Simulation summary

Crystal, System, Functional, Remark, Sc–C distance for the 3 nearest C atoms among the neighbors of Sc and of its initial site [Å], Longitudinal force constant between Sc and each of the 3 nearest C atoms neighboring it or its starting site [eV/Å²], Sc–Si distance for the 3 nearest Si atoms among the neighbors of Sc and of its initial site [Å], Longitudinal force constant between Sc and each of the 3 nearest Si atoms neighboring it or its starting site [eV/Å²], 4th shortest Sc···Si contact distance among Si atoms adjacent to Sc or to its initial position [Å], Sc–Si stretching force constant for the 4th nearest Si among the neighbors of Sc and of its initial site [eV/Å²]
3C-SiC, "Sc substitutional on C, relaxed off-site Sc, interstitial–vacancy-like configuration, defect charge +1", PBEsol, "from a small supercell, whose images affect the defect strongly", 2.13, 8.8, 2.31, 14.6, 2.95, 1.2